Simulation summary

scalar-relativistic r²SCAN run on an isolated pair of neutral Si and Cu atoms, lowest electronic state found finished: highest occupied molecular orbital (HOMO) energy at r = 1.1 Å = -5.55 eV, highest occupied molecular orbital (HOMO) energy at r = 1.2 Å = -5.30 eV, highest occupied molecular orbital (HOMO) energy at r = 1.3 Å = -5.13 eV, highest occupied molecular orbital (HOMO) energy at r = 1.4 Å = -4.99 eV, highest occupied molecular orbital (HOMO) energy at r = 1.5 Å = -4.82 eV, highest occupied molecular orbital (HOMO) energy at r = 1.6 Å = -4.72 eV
scalar-relativistic r²SCAN run on scandium–silver neutral-atom pair in isolation, lowest-lying electronic state obtained finished: highest occupied molecular orbital (HOMO) energy at r = 2 Å = -3.28 eV, highest occupied molecular orbital (HOMO) energy at r = 2.2 Å = -3.32 eV, highest occupied molecular orbital (HOMO) energy at r = 2.4 Å = -3.39 eV
scalar-relativistic r²SCAN run on silicon–rhenium neutral-atom pair in isolation, lowest-lying electronic state obtained finished: highest occupied molecular orbital (HOMO) energy at r = 0.25 Å = -5.13 eV, highest occupied molecular orbital (HOMO) energy at r = 0.3 Å = -3.55 eV, highest occupied molecular orbital (HOMO) energy at r = 0.35 Å = -3.11 eV, highest occupied molecular orbital (HOMO) energy at r = 0.4 Å = -3.27 eV, highest occupied molecular orbital (HOMO) energy at r = 0.45 Å = -5.15 eV, highest occupied molecular orbital (HOMO) energy at r = 0.5 Å = -4.75 eV
scalar-relativistic r²SCAN run on nitrogen–zinc neutral-atom pair in isolation, lowest-lying electronic state obtained finished: highest occupied molecular orbital (HOMO) energy at r = 0.9 Å = -6.41 eV, highest occupied molecular orbital (HOMO) energy at r = 1 Å = -6.32 eV, highest occupied molecular orbital (HOMO) energy at r = 1.1 Å = -6.56 eV, highest occupied molecular orbital (HOMO) energy at r = 1.2 Å = -6.25 eV, highest occupied molecular orbital (HOMO) energy at r = 1.3 Å = -5.95 eV, highest occupied molecular orbital (HOMO) energy at r = 1.4 Å = -5.68 eV
scalar-relativistic r²SCAN run on homonuclear pair of neutral fluorine atoms in isolation, lowest-lying electronic state obtained finished: highest occupied molecular orbital (HOMO) energy at r = 0.07 Å = -9.78 eV, highest occupied molecular orbital (HOMO) energy at r = 0.1 Å = -9.44 eV, highest occupied molecular orbital (HOMO) energy at r = 0.125 Å = -9.33 eV, highest occupied molecular orbital (HOMO) energy at r = 0.15 Å = -9.26 eV, highest occupied molecular orbital (HOMO) energy at r = 0.2 Å = -7.55 eV, highest occupied molecular orbital (HOMO) energy at r = 0.25 Å = -5.73 eV
scalar-relativistic r²SCAN run on magnesium–cadmium neutral-atom pair in isolation, lowest-lying electronic state obtained finished: highest occupied molecular orbital (HOMO) energy at r = 1.8 Å = -3.81 eV, highest occupied molecular orbital (HOMO) energy at r = 2 Å = -3.87 eV, highest occupied molecular orbital (HOMO) energy at r = 2.2 Å = -3.94 eV, highest occupied molecular orbital (HOMO) energy at r = 2.4 Å = -4.03 eV, highest occupied molecular orbital (HOMO) energy at r = 2.6 Å = -4.13 eV, highest occupied molecular orbital (HOMO) energy at r = 2.8 Å = -4.24 eV
scalar-relativistic r²SCAN run on strontium–cadmium neutral-atom pair in isolation, lowest-lying electronic state obtained finished: highest occupied molecular orbital (HOMO) energy at r = 0.7 Å = -3.45 eV, highest occupied molecular orbital (HOMO) energy at r = 0.8 Å = -3.58 eV, highest occupied molecular orbital (HOMO) energy at r = 0.9 Å = -3.48 eV, highest occupied molecular orbital (HOMO) energy at r = 1 Å = -3.49 eV, highest occupied molecular orbital (HOMO) energy at r = 1.1 Å = -3.49 eV, highest occupied molecular orbital (HOMO) energy at r = 1.2 Å = -3.44 eV
scalar-relativistic r²SCAN run on aluminum–barium neutral-atom pair in isolation, lowest-lying electronic state obtained finished: highest occupied molecular orbital (HOMO) energy at r = 2 Å = -2.62 eV, highest occupied molecular orbital (HOMO) energy at r = 2.2 Å = -2.40 eV, highest occupied molecular orbital (HOMO) energy at r = 2.4 Å = -2.82 eV, highest occupied molecular orbital (HOMO) energy at r = 2.6 Å = -2.99 eV
scalar-relativistic r²SCAN run on rubidium–silver neutral-atom pair in isolation, lowest-lying electronic state obtained finished: highest occupied molecular orbital (HOMO) energy at r = 1.3 Å = -3.29 eV, highest occupied molecular orbital (HOMO) energy at r = 1.4 Å = -3.27 eV, highest occupied molecular orbital (HOMO) energy at r = 1.5 Å = -3.27 eV, highest occupied molecular orbital (HOMO) energy at r = 1.6 Å = -3.30 eV, highest occupied molecular orbital (HOMO) energy at r = 1.8 Å = -3.38 eV, highest occupied molecular orbital (HOMO) energy at r = 2 Å = -3.46 eV
scalar-relativistic r²SCAN run on krypton–thallium neutral-atom pair in isolation, lowest-lying electronic state obtained finished: highest occupied molecular orbital (HOMO) energy at r = 0.35 Å = -4.66 eV, highest occupied molecular orbital (HOMO) energy at r = 0.4 Å = -2.84 eV, highest occupied molecular orbital (HOMO) energy at r = 0.45 Å = -2.22 eV, highest occupied molecular orbital (HOMO) energy at r = 0.5 Å = -3.09 eV, highest occupied molecular orbital (HOMO) energy at r = 0.6 Å = -3.27 eV, highest occupied molecular orbital (HOMO) energy at r = 0.7 Å = -2.84 eV
scalar-relativistic r²SCAN run on chlorine–iridium neutral-atom pair in isolation, lowest-lying electronic state obtained finished: highest occupied molecular orbital (HOMO) energy at r = 0.7 Å = -7.21 eV, highest occupied molecular orbital (HOMO) energy at r = 0.8 Å = -6.01 eV, highest occupied molecular orbital (HOMO) energy at r = 0.9 Å = -5.48 eV, highest occupied molecular orbital (HOMO) energy at r = 1 Å = -5.11 eV, highest occupied molecular orbital (HOMO) energy at r = 1.1 Å = -5.67 eV, highest occupied molecular orbital (HOMO) energy at r = 1.2 Å = -5.41 eV
scalar-relativistic r²SCAN run on an isolated pair of neutral O and P atoms, lowest electronic state found finished: highest occupied molecular orbital (HOMO) energy at r = 0.8 Å = -3.51 eV, highest occupied molecular orbital (HOMO) energy at r = 0.9 Å = -3.35 eV, highest occupied molecular orbital (HOMO) energy at r = 1 Å = -3.44 eV, highest occupied molecular orbital (HOMO) energy at r = 1.1 Å = -3.66 eV, highest occupied molecular orbital (HOMO) energy at r = 1.2 Å = -3.96 eV, highest occupied molecular orbital (HOMO) energy at r = 1.3 Å = -4.30 eV
scalar-relativistic r²SCAN run on sulfur–xenon neutral-atom pair in isolation, lowest-lying electronic state obtained finished: highest occupied molecular orbital (HOMO) energy at r = 0.6 Å = -2.61 eV, highest occupied molecular orbital (HOMO) energy at r = 0.7 Å = -4.01 eV, highest occupied molecular orbital (HOMO) energy at r = 0.8 Å = -4.17 eV, highest occupied molecular orbital (HOMO) energy at r = 0.9 Å = -3.32 eV, highest occupied molecular orbital (HOMO) energy at r = 1 Å = -4.30 eV, highest occupied molecular orbital (HOMO) energy at r = 1.1 Å = -4.40 eV
scalar-relativistic r²SCAN run on sodium–manganese neutral-atom pair in isolation, lowest-lying electronic state obtained finished: highest occupied molecular orbital (HOMO) energy at r = 0.15 Å = -5.42 eV, highest occupied molecular orbital (HOMO) energy at r = 0.2 Å = -5.30 eV, highest occupied molecular orbital (HOMO) energy at r = 0.25 Å = -5.58 eV, highest occupied molecular orbital (HOMO) energy at r = 0.3 Å = -5.49 eV, highest occupied molecular orbital (HOMO) energy at r = 0.35 Å = -5.21 eV, highest occupied molecular orbital (HOMO) energy at r = 0.4 Å = -5.49 eV
scalar-relativistic r²SCAN run on iron–cesium neutral-atom pair in isolation, lowest-lying electronic state obtained finished: highest occupied molecular orbital (HOMO) energy at r = 2.2 Å = -3.18 eV, highest occupied molecular orbital (HOMO) energy at r = 2.4 Å = -3.16 eV, highest occupied molecular orbital (HOMO) energy at r = 2.6 Å = -2.85 eV
scalar-relativistic r²SCAN run on zirconium–cesium neutral-atom pair in isolation, lowest-lying electronic state obtained finished: highest occupied molecular orbital (HOMO) energy at r = 1.4 Å = -3.97 eV, highest occupied molecular orbital (HOMO) energy at r = 1.5 Å = -3.62 eV, highest occupied molecular orbital (HOMO) energy at r = 1.6 Å = -3.38 eV, highest occupied molecular orbital (HOMO) energy at r = 1.8 Å = -3.36 eV, highest occupied molecular orbital (HOMO) energy at r = 2 Å = -3.07 eV, highest occupied molecular orbital (HOMO) energy at r = 2.2 Å = -2.92 eV
scalar-relativistic r²SCAN run on cobalt–silver neutral-atom pair in isolation, lowest-lying electronic state obtained finished: highest occupied molecular orbital (HOMO) energy at r = 0.3 Å = -5.63 eV, highest occupied molecular orbital (HOMO) energy at r = 0.35 Å = -5.91 eV, highest occupied molecular orbital (HOMO) energy at r = 0.4 Å = -5.85 eV, highest occupied molecular orbital (HOMO) energy at r = 0.45 Å = -5.30 eV, highest occupied molecular orbital (HOMO) energy at r = 0.5 Å = -5.80 eV, highest occupied molecular orbital (HOMO) energy at r = 0.6 Å = -4.69 eV
scalar-relativistic r²SCAN run on nitrogen–gallium neutral-atom pair in isolation, lowest-lying electronic state obtained finished: highest occupied molecular orbital (HOMO) energy at r = 0.9 Å = -7.80 eV, highest occupied molecular orbital (HOMO) energy at r = 1 Å = -8.01 eV, highest occupied molecular orbital (HOMO) energy at r = 1.1 Å = -7.76 eV, highest occupied molecular orbital (HOMO) energy at r = 1.2 Å = -7.34 eV, highest occupied molecular orbital (HOMO) energy at r = 1.3 Å = -6.97 eV, highest occupied molecular orbital (HOMO) energy at r = 1.4 Å = -6.60 eV
scalar-relativistic r²SCAN run on rubidium–lanthanum neutral-atom pair in isolation, lowest-lying electronic state obtained finished: highest occupied molecular orbital (HOMO) energy at r = 2.4 Å = -2.82 eV, highest occupied molecular orbital (HOMO) energy at r = 2.6 Å = -2.77 eV, highest occupied molecular orbital (HOMO) energy at r = 2.8 Å = -2.75 eV, highest occupied molecular orbital (HOMO) energy at r = 3 Å = -2.71 eV, highest occupied molecular orbital (HOMO) energy at r = 3.25 Å = -2.66 eV
scalar-relativistic r²SCAN run on bromine–technetium neutral-atom pair in isolation, lowest-lying electronic state obtained finished: highest occupied molecular orbital (HOMO) energy at r = 1.3 Å = -4.49 eV, highest occupied molecular orbital (HOMO) energy at r = 1.4 Å = -4.06 eV, highest occupied molecular orbital (HOMO) energy at r = 1.5 Å = -4.40 eV, highest occupied molecular orbital (HOMO) energy at r = 1.6 Å = -4.42 eV, highest occupied molecular orbital (HOMO) energy at r = 1.8 Å = -4.23 eV, highest occupied molecular orbital (HOMO) energy at r = 2 Å = -4.11 eV
scalar-relativistic r²SCAN run on carbon–niobium neutral-atom pair in isolation, lowest-lying electronic state obtained finished: highest occupied molecular orbital (HOMO) energy at r = 0.4 Å = -3.91 eV, highest occupied molecular orbital (HOMO) energy at r = 0.45 Å = -3.61 eV, highest occupied molecular orbital (HOMO) energy at r = 0.5 Å = -3.42 eV, highest occupied molecular orbital (HOMO) energy at r = 0.6 Å = -3.27 eV, highest occupied molecular orbital (HOMO) energy at r = 0.7 Å = -3.31 eV, highest occupied molecular orbital (HOMO) energy at r = 0.8 Å = -3.28 eV
scalar-relativistic r²SCAN run on sulfur–niobium neutral-atom pair in isolation, lowest-lying electronic state obtained finished: highest occupied molecular orbital (HOMO) energy at r = 0.5 Å = -3.27 eV, highest occupied molecular orbital (HOMO) energy at r = 0.6 Å = -3.36 eV, highest occupied molecular orbital (HOMO) energy at r = 0.7 Å = -2.90 eV, highest occupied molecular orbital (HOMO) energy at r = 0.8 Å = -3.07 eV, highest occupied molecular orbital (HOMO) energy at r = 0.9 Å = -3.36 eV, highest occupied molecular orbital (HOMO) energy at r = 1 Å = -3.23 eV
scalar-relativistic r²SCAN run on an isolated pair of neutral Si and Ru atoms, lowest electronic state found finished: highest occupied molecular orbital (HOMO) energy at r = 1.8 Å = -4.53 eV, highest occupied molecular orbital (HOMO) energy at r = 2 Å = -4.43 eV
scalar-relativistic r²SCAN run on beryllium–carbon neutral-atom pair in isolation, lowest-lying electronic state obtained finished: highest occupied molecular orbital (HOMO) energy at r = 0.05 Å = -13.89 eV, highest occupied molecular orbital (HOMO) energy at r = 0.07 Å = -13.57 eV, highest occupied molecular orbital (HOMO) energy at r = 0.1 Å = -12.97 eV, highest occupied molecular orbital (HOMO) energy at r = 0.125 Å = -12.55 eV, highest occupied molecular orbital (HOMO) energy at r = 0.15 Å = -12.26 eV, highest occupied molecular orbital (HOMO) energy at r = 0.2 Å = -11.98 eV